{"compound": "gas-phase reaction InMe3(py) → InMe3 + pyridine", "system": "py: pyridine", "method": "a collision-limit estimate on PBE0-D3(BJ)", "remark": "not checked against measurements", "log10 of an upper bound on the high-pressure rate constant in s⁻¹ (200 °C)": 10.4, "log10 of an upper bound on the high-pressure rate constant in s⁻¹ (300 °C)": 11.7, "log10 of an upper bound on the high-pressure rate constant in s⁻¹ (400 °C)": 12.6}
{"compound": "gas-phase reaction AlMe2(NEtMe) → AlMe2 + NEtMe", "method": "a collision-limit estimate on ωB97M(2)//PBE0-D3(BJ)", "remark": "not checked against measurements", "log10 of an upper bound on the high-pressure rate constant in s⁻¹ (200 °C)": -24.8, "log10 of an upper bound on the high-pressure rate constant in s⁻¹ (300 °C)": -17.1, "log10 of an upper bound on the high-pressure rate constant in s⁻¹ (400 °C)": -11.7}
{"compound": "the gas-phase reaction Fe(hfac)3 → Fe(hfac)2 + hfac", "system": "hfac: hexafluoroacetylacetonato", "method": "a collision-limit estimate on ωB97M(2)//PBE0-D3(BJ)", "remark": "not checked against measurements; a ground state's spin is unsure", "log10 of an upper bound on the high-pressure rate constant in s⁻¹ (200 °C)": -3.6, "log10 of an upper bound on the high-pressure rate constant in s⁻¹ (300 °C)": 0.7, "log10 of an upper bound on the high-pressure rate constant in s⁻¹ (400 °C)": 3.8}
{"compound": "gas-phase reaction [Ga(OEt)]2 → 2 Ga(OEt)", "method": "a collision-limit estimate on r²SCAN-D4//PBE0-D3(BJ)", "remark": "not checked against measurements", "log10 of an upper bound on the high-pressure rate constant in s⁻¹ (200 °C)": 5.1, "log10 of an upper bound on the high-pressure rate constant in s⁻¹ (300 °C)": 7.5, "log10 of an upper bound on the high-pressure rate constant in s⁻¹ (400 °C)": 9.2}
{"compound": "the gas-phase reaction Ru(mmp)3 → Ru(mmp)2 + mmp", "system": "mmp: 1-methoxy-2-methyl-2-propoxo", "method": "a collision-limit estimate on r²SCAN-D4//PBE0-D3(BJ)", "remark": "not checked against measurements", "log10 of an upper bound on the high-pressure rate constant in s⁻¹ (200 °C)": -9.7, "log10 of an upper bound on the high-pressure rate constant in s⁻¹ (300 °C)": -4.2, "log10 of an upper bound on the high-pressure rate constant in s⁻¹ (400 °C)": -0.4}
{"compound": "the gas-phase reaction [Ga(vinyl)3]2 → 2 Ga(vinyl)3", "method": "a collision-limit estimate on ωB97M(2)//PBE0-D3(BJ)", "remark": "not checked against measurements; the dimer is a loose pair", "log10 of an upper bound on the high-pressure rate constant in s⁻¹ (200 °C)": 12.1}
{"compound": "the gas-phase reaction GaMe2(hfac) → GaMe2 + hfac", "system": "hfac: hexafluoroacetylacetonato", "method": "a collision-limit estimate on r²SCAN-D4//PBE0-D3(BJ)", "remark": "not checked against measurements", "log10 of an upper bound on the high-pressure rate constant in s⁻¹ (200 °C)": -30.9, "log10 of an upper bound on the high-pressure rate constant in s⁻¹ (300 °C)": -21.9, "log10 of an upper bound on the high-pressure rate constant in s⁻¹ (400 °C)": -15.5}
{"compound": "gas-phase reaction GaH(NMe2)2 → GaH(NMe2) + NMe2", "method": "a collision-limit estimate on PBE0-D3(BJ)", "remark": "not checked against measurements", "log10 of an upper bound on the high-pressure rate constant in s⁻¹ (200 °C)": -13.1, "log10 of an upper bound on the high-pressure rate constant in s⁻¹ (300 °C)": -7.4, "log10 of an upper bound on the high-pressure rate constant in s⁻¹ (400 °C)": -3.3}